## c-boron nitride, complex formed by C substituting for B and Si substituting for B (C(B)–Si(B)), lowest-energy structure taken separately for each charge
DFT-r2SCAN results
remark: the pair may not be bound; not checked against measurements
lowest diagonal component of the elastic dipole tensor in its principal axes, for charge state +2 and a Fermi level at the valence band edge (positive if it swells the crystal): 14.3 eV
median eigenvalue of Pij for q = +2 and EF = Ev (positive = lattice expansion): 15.2 eV
P_max(q = +2, EF = E_VBM), largest eigenvalue of the elastic dipole tensor (positive = expansion): 15.7 eV